## cubic RhZn (Pm3̄m, #221), helium interstitial defect (Heᵢ)
r2SCAN results
remark: in a cell of 16 atoms
He binding energy (one added atom): -3.90 eV
ΔV_rel(He_i): 9.3 Å3

## AlGe (P-1), interstitial He
r2SCAN results
He binding energy (one added atom): -1.00 eV
ΔV_rel(He_i): 6.4 Å3
change in the cell's net magnetic moment due to a single helium interstitial: 0.00 μB

## tetragonal Zr₃SiO₈ (I4̄2m, #121), helium interstitial defect (Heᵢ)
r2SCAN results
He binding energy (one added atom): -1.45 eV
ΔV_rel(He_i): 2.6 Å3
change in the cell's net magnetic moment due to a single helium interstitial: 0.00 μB

## delafossite CuRhO2 (R-3m), interstitial He
r2SCAN results
remark: in a cell of 16 atoms
He binding energy (one added atom): -1.03 eV
ΔV_rel(He_i): 3.2 Å3

## hexagonal V₄GaGeC₂ (P6̄m2, #187), helium interstitial defect (Heᵢ)
r2SCAN results
He binding energy (one added atom): -3.92 eV
ΔV_rel(He_i): 7.6 Å3
change in the cell's net magnetic moment due to a single helium interstitial: 0.00 μB

## Sc5HfC4 (C2/m), interstitial He
r2SCAN results
remark: in a cell of 20 atoms
He binding energy (one added atom): -1.32 eV
ΔV_rel(He_i): 1.9 Å3

## hexagonal W₅N₆ (P6₃/mcm, #193), helium interstitial defect (Heᵢ)
r2SCAN results
He binding energy (one added atom): -1.11 eV
ΔV_rel(He_i): 1.8 Å3
change in the cell's net magnetic moment due to a single helium interstitial: 0.00 μB

## tetragonal platinous oxide, helium interstitial defect (Heᵢ)
r2SCAN results
remark: in a cell of 16 atoms
He binding energy (one added atom): -1.83 eV
ΔV_rel(He_i): 4.4 Å3

## rhombohedral Ti₆GaC (R3̄, #148), helium interstitial defect (Heᵢ)
r2SCAN results
He binding energy (one added atom): -2.55 eV
ΔV_rel(He_i): 5.8 Å3
change in the cell's net magnetic moment due to a single helium interstitial: -5.79 μB

## orthorhombic TaV₃C (Pnma, #62), helium interstitial defect (Heᵢ)
r2SCAN results
He binding energy (one added atom): -3.69 eV
ΔV_rel(He_i): 4.7 Å3
change in the cell's net magnetic moment due to a single helium interstitial: 0.00 μB

## tetragonal Sc₃S₄ (I4/mmm, #139), helium interstitial defect (Heᵢ)
r2SCAN results
He binding energy (one added atom): -0.54 eV
ΔV_rel(He_i): 3.0 Å3
change in the cell's net magnetic moment due to a single helium interstitial: 0.00 μB